Simulation summary

According to r²SCAN, ThHfCl8 in I-4m2 has a formation energy from the elements of -2.23 eV/atom. At the LAK level, AlMoV4 in P4/mmm (remark: doubtful: it includes the strain energy of another functional's geometry) shows a formation energy from the elements of -0.13 eV/atom. At the HISS level, CaNi4O8 in R-3m (-0.5% uniaxial strain along [0001]) shows a theoretical band gap of 2.29 eV. According to HISS, FeGa in Pm-3m (remark: doubtful: the run may have ended in a false, metastable or unconverged electronic or spin state) has a net spin moment of 1.24 μ_B/atom. According to PET-OMat-S (machine-learned potential), Ag2CdGeSe3Te in Cm (remark: without LO-TO splitting) has a top zone-centre optical mode of 240 cm-1. At the HSE06 level, PbAu3Sr2 in R-3m (on the lattice of Sr2Au3Ge) (remark: doubtful) shows a density of states within about 0.2 eV of the Fermi energy of 0.352 states/eV per atom. At the GGA-PBEsol level, Nb2Mo4IrPt in Pm shows a Θ_D (elastic) of 378.7 K. According to MACE-MPA-0 (machine-learned potential), Ba4SeS2Te in Pmmm (+0.5% uniaxial strain along [001]) has a V/N of 37.4 Å³/atom. According to r²SCAN, SrInAlSe4 in P4/nbm has a formation energy from the elements of -1.35 eV/atom. At the GGA-PBEsol level, B2 CoFe in Pm-3m (-2.4% biaxial strain in the (110) plane) shows a density of states within about 0.2 eV of the Fermi energy of 0.813 states/eV per atom, a Fermi velocity averaged over the Fermi surface of 3.564 10⁵ m/s, a spin polarization near the Fermi level of -61.51 %, a highest spin magnetic moment among all atomic sites of 2.728 Bohr magnetons, a strain energy per atom of 19.52 meV atom⁻¹ and a mean biaxial stress (tension positive) of -12.10 GPa. Measurements on unstrained CoFe (Pm-3m) find an ordered moment of 2.9 μB (for Fe, ordered alloy, neutron diffraction and magnetometer). At the r²SCAN level, InKTe2 in I-4m2 shows a formation energy from the elements of -0.84 eV/atom. According to WC, SnCaBa in Pnma (remark: doubtful: it includes the strain energy of another functional's geometry) has a formation energy from the elements of -0.72 eV/atom. According to GGA-PBEsol, Co6Ti4MgLu in I4/mmm has a lowest optical-branch frequency at the BZ center (negative for an imaginary mode) of 89.83 cm-1. According to PET-OMat-S (machine-learned potential), PdNb5 in Cmmm (-1% biaxial strain in the (010) plane) (remark: without LO-TO splitting) has a top zone-centre optical mode of 230 cm-1. At the r²SCAN level, Ru5Ge in P2/m (+2% uniaxial strain along [010], other dimensions held) shows an average nearest-neighbour interatomic distance of 2.619 Å, a d_min(Ge–first shell) of 2.698 Å and a longest Ge–X distance (X = first-shell neighbor) of 2.783 Å. At the LDA level, ordered Ge0.1Sn0.9 in R3m (+3% biaxial strain in the (0001) plane, other dimensions held) shows a density of states within about 0.2 eV of the Fermi energy of 0.069 states/eV per atom, a strain energy per atom of 19.47 meV atom⁻¹ and a mean biaxial stress (tension positive) of 2.976 GPa.